formula & space group & system & method & calculated E$_{gap}$ [eV] & lab value \\
\hline
Cr5B3 & I4/mcm & +2.25% shear strain between [001] and [100] & GGA-PBEsol & 0.00 & unstrained Cr5B3 (I4/mcm): band gap = 0 eV (metallic, no gap) \\
Sc$_{5}$AgAu$_{4}$ & No. 123 & - & r²SCAN & 0.00 & - \\
ScCsSe$_{2}$O$_{8}$ & No. 164 & - & HSE & 5.79 & - \\
C$_{6}$H$_{8}$B$_{2}$O$_{4}$ & No. 2 & +2.4% biaxial strain in the (010) plane, other dimensions held & N12-SX & 4.40 & - \\
Au$_{3}$Ni$_{4}$In$_{2}$ & No. 12 & +2% biaxial strain in the (001) plane, other dimensions held & vdW-DF3-opt1 & 0.00 & - \\
C$_{14}$H$_{12}$N$_{2}$Se$_{4}$ & No. 2 & at 2 GPa & r²SCAN & 0.52 & - \\
Cu$_{2}$ScInS$_{4}$ & No. 17 & - & sX-LDA & 2.19 & - \\
WPd3Cu2 & P4/mmm & -1% biaxial strain in the (001) plane & r²SCAN & 0.00 & - \\
Be$_{2}$Zn$_{2}$TeS$_{3}$ & No. 8 & - & DD-r2SCANH & 2.55 & - \\
V$_{3}$Pt$_{5}$ & No. 10 & on the lattice of Mn3Pt5 & r²SCAN & 0.00 & - \\
Cu$_{4}$In$_{2}$SnSb & No. 6 & - & HSE & 0.00 & - \\
Ga2Al2NP3 & Cm & -1% biaxial strain in the (100) plane & HSE & 0.94 & - \\
CuAsN$_{2}$ & No. 5 & - & HSE & 0.00 & - \\
C$_{18}$H$_{10}$Te$_{4}$ & No. 2 & - & DFT-LDA & 0.00 & - \\
Mo$_{6}$Co$_{7}$ & No. 166 & +2.4% uniaxial strain along [0001], other dimensions held & GGA-PBEsol & 0.00 & - \\
antiperovskite Ba3SnO & Pm-3m & -1.5% biaxial strain in the (001) plane & HSE & 0.18 & - \\
Ag8In3Sn & R3m & +1% uniaxial strain along [0001] & GGA-PBEsol & 0.00 & - \\
Ta$_{3}$Ru$_{2}$ & No. 166 & - & DFT-LDA & 0.00 & - \\
C2H8INOGe & P-1 & at 4.5 GPa & HSE06+D3 & 4.05 & - \\
PbZnSe$_{2}$ & No. 122 & - & r2SCAN0 & 2.47 & - \\
Hg$_{4}$ZnS$_{4}$Se & No. 160 & - & vdW-DF-C09 & 0.00 & - \\
CH$_{7}$N$_{7}$O$_{4}$ & No. 7 & at 1 GPa & HSE06+D3(BJ) & 3.82 & - \\
Tl$_{3}$AsS$_{3}$ & No. 160 & +0.8% biaxial strain in the (0001) plane & vdW-DF-cx & 0.68 & - \\
C$_{13}$H$_{9}$NSe & No. 19 & at 4 GPa & HISS & 3.17 & - \\